Simulation summary

PBEsol+D3 gives H2MgF4 (space group C2/m) (remark: doubtful: it includes the strain energy of another functional's geometry) a formation enthalpy of -2.41 eV atom⁻¹.